Task: estimate the PBEsol on HSE06 geometries result for a vacancy on the O sublattice next to Nb on the Hf site in monoclinic hafnia (P2_1/c, No. 14) (charge -1, spin 1, on the O site with 4 Hf at a mean 2.20 Å, about C1 symmetry, nucleus: Hf with 6 O at 2.00 to 2.27 Å, 3.28 Å from the atom with the most spin) (remark: hardly checked against measurements for such a metal; the isotropic part lacks core polarization).
Answer: isotropic component of the ¹⁷⁷Hf hyperfine tensor -8.38 MHz and ¹⁷⁷Hf anisotropic hyperfine parameter b (A∥ = a + 2b) -0.91 MHz